Calculated properties

Within HISS, ordered Sr0.5Ca0.5N2 (space group C2) is found to have a density of states within about 0.4 eV of the Fermi energy of 0.324 states/eV per atom.
Ni substituting for Zn (next to 1 W, 5 Zn and 8 Zr) in Zr4WZn3 (space group P4/mmm) (1 in 12) was studied in optPBE-vdW, where its density of states within about 0.4 eV of the Fermi energy equals 0.779 states/eV per atom.
Within vdW-DF2, Hf substituting for Ta in TaPd2 (space group Immm) (1 in 9) is found to have a density of states within about 0.4 eV of the Fermi energy of 0.655 states/eV per atom.
B substituting for C in Sc3InC (space group R-3m) (1 in 7) was studied in OFR2, where its density of states within about 0.4 eV of the Fermi energy equals 0.465 states/eV per atom.
YZr2Pt9 (space group P4/mmm) was studied in HISS, where its density of states within about 0.4 eV of the Fermi energy equals 0.271 states/eV per atom.
Within HSE12, Pd substituting for Rh in RhIn2 (space group P4/mmm) (1 in 8) is found to have a density of states within about 0.4 eV of the Fermi energy of 0.356 states/eV per atom.
ScHf2NbCo8 (space group R3m) was studied in DFT (PBEsol), where its density of states within about 0.4 eV of the Fermi energy equals 1.291 states/eV per atom.
Within rVV10, neutral antisite Se on the Te sublattice (next to 1 Hf and 2 Ta) in HfTaSe2Te2 (space group P-1) (24-atom cell) (remark: doubtful: it relaxed to a cell whose proportions differ from the given one's by over 8%) is found to have a density of states within about 0.4 eV of the Fermi energy of 0.493 states/eV per atom.